Q: What does LDA give for 6-layer MoS₂ with the layer registry AbA/BcB/CaC/BcB/CaC/AbA (sites lettered from the bottom, anions in capitals) (remark: not checked against measurements)?
A: The spacing between the facing atomic planes of layers 1 and 2 (from the bottom) is 2.889 Å, the spacing between the facing atomic planes of layers 2 and 3 (from the bottom) is 2.894 Å, the spacing between the facing atomic planes of layers 3 and 4 (from the bottom) is 2.897 Å, the spacing between the facing atomic planes of layers 4 and 5 (from the bottom) is 2.896 Å and the spacing between the facing atomic planes of layers 5 and 6 (from the bottom) is 2.890 Å.

Q: What does optB86b-vdW give for a 5-layer stack of MoSe2 in AbA BcB CaC AbA CaC stacking (sites lettered from the bottom, anions in capitals) (remark: not checked against measurements; sensitive to the choice of valence shells)?
A: The spacing between the facing atomic planes of layers 1 and 2 (from the bottom) is 3.167 Å, the spacing between the facing atomic planes of layers 2 and 3 (from the bottom) is 3.168 Å, the spacing between the facing atomic planes of layers 3 and 4 (from the bottom) is 3.167 Å and the spacing between the facing atomic planes of layers 4 and 5 (from the bottom) is 3.166 Å.